{"compound": "silicon dangling bond back-bonded to three carbon atoms near the interface of Al2O3 with the (0001) face of 4H-SiC", "system": "0.9 Å into the 4H-SiC from interface 1, the Si face, (0001), of 4H-SiC against Al2O3", "method": "HSE06", "remark": "one site in one model", "net spin magnetic moment in charge state +1 [Bohr magnetons]": 0.00, "nearest-neighbour distance of the Si atom (Si–C), q = +1 [Å]": 1.804, "IAO charge of the Si atom, charge state +1 [e]": 1.21}
{"compound": "interface-adjacent H interstitial at the coherent Al0.5Ga0.5N/GaN(0001) heterointerface", "system": "2.4 Å into the Al0.5Ga0.5N from interface 1, the Ga face, (0001), of GaN against Al0.5Ga0.5N, bonded to 1 N at charge +1, bonded to 2 Al + 1 Ga at charge -1", "method": "HSE06", "remark": "one site in one model", "net spin magnetic moment in charge state 0 [Bohr magnetons]": 1, "IAO charge of the H atom, charge state 0 [e]": 0.04, "largest atomic Hirshfeld spin population, on H, charge state 0 [Bohr magnetons]": 0.34}
{"compound": "V_O–2H complex near the a-SiO2/a-InGaZnO4 interface in model 2", "system": "6.6 Å into the amorphous InGaZnO4 from interface 1", "method": "HSE06", "remark": "one site in one model; the passivant doesn't stay bonded at the defect", "net spin magnetic moment in charge state +4 [Bohr magnetons]": 0.00}
{"compound": "interstitial C near the interface of SiO2 on 4H-SiC(11-20)", "system": "6.4 Å into the 4H-SiC from interface 1, bonded to 1 C + 2 Si at charge +2, bonded to 1 C + 3 Si at charge -2", "method": "HSE06", "remark": "one site in one model", "net spin magnetic moment in charge state +2 [Bohr magnetons]": 0.00, "shortest bond length of the C atom, to C, charge state +2 [Å]": 1.257, "IAO charge of the C atom, charge state +2 [e]": -0.30}
{"compound": "free-standing single layer of 1T-PtSe2 with one adsorbed fluorine atom", "method": "HSE06", "remark": "such sites, shapes and spins missed their lab check", "total magnetic moment (spin only) in charge state +1 [Bohr magnetons]": 0.0, "nearest-neighbor distance of the F atom (to Se) in the +1 charge state [Å]": 1.75, "perpendicular height of the F atom above the sheet's outermost atomic plane for q = +1 [Å]": 1.56, "Bader net charge on fluorine in charge state +1 [e]": -0.60, "total magnetic moment (spin only) in charge state 0 [Bohr magnetons]": 1, "nearest-neighbor distance of the F atom (to Se) in the 0 charge state [Å]": 1.83}
{"compound": "O-vacancy complex with 2 N in place of 2 neighboring O, near the interface between amorphous HfO2 and the amorphous In2O3 beneath it", "system": "1.3 Å into the amorphous In2O3 from interface 1", "method": "HSE06", "remark": "one site in one model", "net spin magnetic moment in charge state +2 [Bohr magnetons]": 0.00}
{"compound": "silicon vacancy close to the Si(110)/SiO2 interface", "system": "8.6 Å into the Si from interface 1, at a site bonded to 4 Si", "method": "HSE06", "remark": "one site in one model", "net spin magnetic moment in charge state -1 [Bohr magnetons]": 1, "shortest Si-Si distance across the vacancy in charge state -1 [Å]": 2.76, "largest atomic Hirshfeld spin population, on Si, charge state -1 [Bohr magnetons]": 0.27}
{"compound": "Si interstitial within a freestanding 2H-MoTe2 monolayer", "method": "HSE06", "remark": "such sites, shapes and spins missed their lab check", "total magnetic moment (spin only) in charge state -1 [Bohr magnetons]": 1, "nearest-neighbor distance of the Si atom (to Mo) in the -1 charge state [Å]": 2.36, "Bader net charge on silicon in charge state -1 [e]": 0.82}
{"compound": "H atom in an interstitial position near the boundary between monoclinic HfO2(001) and amorphous SiO2", "system": "0.6 Å into the monoclinic HfO2 from interface 2, bonded to 1 O at charge +2, bonded to 1 Hf + 1 Si at charge -1", "method": "HSE06", "remark": "one site in one model; its depth differs with its charge", "net spin magnetic moment in charge state +1 [Bohr magnetons]": 0.00, "nearest-neighbour distance of the H atom (H–O), q = +1 [Å]": 1.03, "IAO charge of the H atom, charge state +1 [e]": 0.37}
{"compound": "a Si dangling bond (backed by two Si and one Ge) with added F near the interface of HfO2/SiO2 on Si0.5Ge0.5(001) strained to Si", "system": "0.6 Å into the Si0.5Ge0.5 from interface 1, the upper (001) face of Si0.5Ge0.5 against SiO2", "method": "HSE06", "remark": "one site in one model", "net spin magnetic moment in charge state 0 [Bohr magnetons]": 0.00, "nearest-neighbour distance of the F atom (F–Si), q = 0 [Å]": 1.61, "IAO charge of the F atom, charge state 0 [e]": -0.54}
{"compound": "O vacancy near the interface of HfO2/SiO2 on Si(110)", "system": "2.2 Å into the amorphous SiO2 from interface 2, the first interface of SiO2 with HfO2, at a site bonded to 1 Hf + 1 Si", "method": "HSE06", "remark": "one site in one model", "net spin magnetic moment in charge state 0 [Bohr magnetons]": 0.00, "shortest Si-Hf distance across the vacancy in charge state 0 [Å]": 3.13}
{"compound": "Pd interstitial within a freestanding 2H-MoS2 monolayer", "method": "HSE06", "remark": "the same atoms are lower as another defect; such sites, shapes and spins missed their lab check", "total magnetic moment (spin only) in charge state 0 [Bohr magnetons]": 2, "nearest-neighbor distance of the Pd atom (to S) in the 0 charge state [Å]": 2.26, "Bader net charge on palladium in charge state 0 [e]": 0.03, "total magnetic moment (spin only) in charge state -1 [Bohr magnetons]": 1, "nearest-neighbor distance of the Pd atom (to S) in the -1 charge state [Å]": 2.25, "Bader net charge on palladium in charge state -1 [e]": -0.01}
{"compound": "one NO molecule on a defect-free, unsupported hexagonal SiO2 bilayer membrane", "system": "at the transition state for passing through", "method": "rev-vdW-DF2 on r²SCAN+rVV10 geometries", "total magnetic moment [Bohr magnetons]": 1}
{"compound": "O vacancy with 2 added F atoms near the amorphous Al2O3/amorphous InGaZnO4 interface", "system": "0.2 Å into the amorphous InGaZnO4 from interface 1", "method": "HSE06", "remark": "one site in one model", "net spin magnetic moment in charge state +2 [Bohr magnetons]": 0.00}
{"compound": "C_ad on free-standing ML phosphorene", "method": "HSE06", "remark": "the same atoms are lower as another defect; such sites, shapes and spins missed their lab check", "total magnetic moment (spin only) in charge state +1 [Bohr magnetons]": 1, "nearest-neighbor distance of the C atom (to P) in the +1 charge state [Å]": 1.75, "perpendicular height of the C atom above the sheet's outermost atomic plane for q = +1 [Å]": 0.00, "Bader net charge on carbon in charge state +1 [e]": -1.95, "nearest-neighbor distance of the C atom (to P) in the 0 charge state [Å]": 1.71, "perpendicular height of the C atom above the sheet's outermost atomic plane for q = 0 [Å]": 0.00}
{"compound": "H interstitial near the amorphous Al2O3/amorphous In3GaZn2O8 interface", "system": "0.2 Å into the amorphous Al2O3 from interface 2, bonded to 1 O at charge +1, bonded to 1 Ga at charge -1", "method": "HSE06", "remark": "one site in one model", "net spin magnetic moment in charge state -1 [Bohr magnetons]": 0.00, "nearest-neighbour distance of the H atom (H–Ga), q = -1 [Å]": 1.521, "IAO charge of the H atom, charge state -1 [e]": -0.13}
{"compound": "H_i near the SiO2/Si0.75Ge0.25(001) interface, Si0.75Ge0.25 strained to Si", "system": "5.4 Å into the amorphous SiO2 from interface 1, bonded to 1 O at charge +1, bonded to 1 Si at charge -1", "method": "HSE06", "remark": "one site in one model", "net spin magnetic moment in charge state 0 [Bohr magnetons]": 1, "IAO charge of the H atom, charge state 0 [e]": 0.01, "largest atomic Hirshfeld spin population, on H, charge state 0 [Bohr magnetons]": 0.86}
{"compound": "H interstitial near the interface of coherent Si0.5Ge0.5 on Si(001)", "system": "7.4 Å into the Si0.5Ge0.5 from interface 1, bonded to 1 Ge + 1 Si at charge +1, bonded to 1 Si at charge -1", "method": "HSE06", "remark": "one site in one model", "net spin magnetic moment in charge state 0 [Bohr magnetons]": 1, "nearest-neighbour distance of the H atom (H–Si), q = 0 [Å]": 1.593, "IAO charge of the H atom, charge state 0 [e]": -0.10, "largest atomic Hirshfeld spin population, on Ge, charge state 0 [Bohr magnetons]": 0.21}
{"compound": "one Re atom on free-standing pristine monolayer 1H-MoS2", "system": "at its deepest site", "method": "r²SCAN+rVV10", "remark": "a lower state that displaces an atom of the sheet isn't counted", "net spin moment [Bohr magnetons]": 1}
{"compound": "F_S defect in a free-standing 1T-SnS2 monolayer", "method": "HSE06", "remark": "such sites, shapes and spins missed their lab check", "total magnetic moment (spin only) in charge state -1 [Bohr magnetons]": 0.0, "nearest-neighbor distance of the F atom (to Sn) in the -1 charge state [Å]": 2.21, "Bader net charge on fluorine in charge state -1 [e]": -0.81}
{"compound": "vacant O site near the boundary between non-crystalline Al2O3 and non-crystalline InGa3Zn2O8", "system": "4.0 Å into the amorphous InGa3Zn2O8 from interface 1, at a site bonded to 2 Ga + 1 In", "method": "HSE06", "remark": "one site in one model", "net spin magnetic moment in charge state +1 [Bohr magnetons]": 1, "shortest Ga-Ga distance across the vacancy in charge state +1 [Å]": 3.19, "largest atomic Hirshfeld spin population, on Ga, charge state +1 [Bohr magnetons]": 0.34}
{"compound": "a Si dangling bond (backed by two N and one O) near the interface of Si4O5N2 on Si(001)", "system": "4.1 Å into the amorphous Si4O5N2 from interface 1", "method": "HSE06", "remark": "one site in one model", "net spin magnetic moment in charge state -1 [Bohr magnetons]": 0.00, "nearest-neighbour distance of the Si atom (Si–O), q = -1 [Å]": 1.725, "IAO charge of the Si atom, charge state -1 [e]": 0.69}
{"compound": "near-interface H_i at the Al0.25Ga0.75N(0001)/Al2O3 interface", "system": "5.0 Å into the amorphous Al2O3 from interface 1, the Ga face, (0001), of Al0.25Ga0.75N against Al2O3, bonded to 1 O at charge +1, bonded to 2 Al at charge -1", "method": "HSE06", "remark": "one site in one model; the H stays a proton, with its electrons on the stack's own atoms", "net spin magnetic moment in charge state 0 [Bohr magnetons]": 1, "nearest-neighbour distance of the H atom (H–O), q = 0 [Å]": 1.019, "IAO charge of the H atom, charge state 0 [e]": 0.27, "largest atomic Hirshfeld spin population, on Al, charge state 0 [Bohr magnetons]": 0.24}
{"compound": "threefold-coordinated As with a dangling bond (bonded to three Ga) near the HfO2/GaAs(110) interface", "system": "1.1 Å into the GaAs from interface 2, the lower (110) face of GaAs against HfO2", "method": "HSE06", "remark": "one site in one model", "net spin magnetic moment in charge state +1 [Bohr magnetons]": 0.00, "nearest-neighbour distance of the As atom (As–O), q = +1 [Å]": 1.988, "IAO charge of the As atom, charge state +1 [e]": 0.28}
{"compound": "an O vacancy near the interface of orthorhombic Hf0.5Zr0.5O2(100) on amorphous SiO2", "system": "3.0 Å into the orthorhombic Hf0.5Zr0.5O2 from interface 1, at a site bonded to 2 Hf + 2 Zr", "method": "HSE06", "remark": "one site in one model", "net spin magnetic moment in charge state -2 [Bohr magnetons]": 0.00, "shortest Zr-Zr distance across the vacancy in charge state -2 [Å]": 3.32}
{"compound": "Pd_Mo point defect in suspended monolayer 2H-MoSe2", "method": "HSE06", "remark": "such sites, shapes and spins missed their lab check", "total magnetic moment (spin only) in charge state +1 [Bohr magnetons]": 3, "nearest-neighbor distance of the Pd atom (to Se) in the +1 charge state [Å]": 2.45, "Bader net charge on palladium in charge state +1 [e]": 0.08, "nearest-neighbor distance of the Pd atom (to Se) in the 0 charge state [Å]": 2.42, "Bader net charge on palladium in charge state 0 [e]": 0.10, "nearest-neighbor distance of the Pd atom (to Se) in the -1 charge state [Å]": 2.42}
{"compound": "an O vacancy with added 2 H near the interface of amorphous HfO2 on amorphous InGa3Zn2O8", "system": "2.5 Å into the amorphous InGa3Zn2O8 from interface 1", "method": "HSE06", "remark": "one site in one model", "net spin magnetic moment in charge state +1 [Bohr magnetons]": 1, "largest atomic Hirshfeld spin population, on In, charge state +1 [Bohr magnetons]": 0.41}
{"compound": "free-standing single layer of 1T-HfS2 with one adsorbed copper atom", "method": "HSE06", "remark": "such sites, shapes and spins missed their lab check", "total magnetic moment (spin only) in charge state +1 [Bohr magnetons]": 0.0, "nearest-neighbor distance of the Cu atom (to S) in the +1 charge state [Å]": 2.24, "perpendicular height of the Cu atom above the sheet's outermost atomic plane for q = +1 [Å]": 0.67, "Bader net charge on copper in charge state +1 [e]": 0.51}
{"compound": "O vacancy with 2 added F atoms near the amorphous HfO2/amorphous InGaZnO4 interface", "system": "0.8 Å into the amorphous InGaZnO4 from interface 1", "method": "HSE06", "remark": "one site in one model", "net spin magnetic moment in charge state 0 [Bohr magnetons]": 0.00}
{"compound": "a vacancy of Se beside a vacancy of Se in the same plane in free-standing monolayer InSe", "method": "HSE06", "remark": "such sites, shapes and spins missed their lab check", "total magnetic moment (spin only) in charge state +2 [Bohr magnetons]": 0.0, "total magnetic moment (spin only) in charge state +1 [Bohr magnetons]": 1, "total magnetic moment (spin only) in charge state 0 [Bohr magnetons]": 0.0, "total magnetic moment (spin only) in charge state -1 [Bohr magnetons]": 1, "total magnetic moment (spin only) in charge state -2 [Bohr magnetons]": 0.0}
{"compound": "vacant O site near the boundary between non-crystalline Al2O3 and non-crystalline InGaZn4O7", "system": "2.1 Å into the amorphous Al2O3 from interface 2, at a site bonded to 3 Al", "method": "HSE06", "remark": "one site in one model", "net spin magnetic moment in charge state +1 [Bohr magnetons]": 1, "shortest Al-Al distance across the vacancy in charge state +1 [Å]": 2.92, "largest atomic Hirshfeld spin population, on Al, charge state +1 [Bohr magnetons]": 0.34}
{"compound": "O vacancy near the amorphous Al2O3/β-Ga2O3(-201) interface", "system": "5.4 Å into the amorphous Al2O3 from interface 2, at a site bonded to 3 Al", "method": "HSE06", "remark": "one site in one model", "net spin magnetic moment in charge state +1 [Bohr magnetons]": 1, "shortest Al-Al distance across the vacancy in charge state +1 [Å]": 3.29, "largest atomic Hirshfeld spin population, on Al, charge state +1 [Bohr magnetons]": 0.56}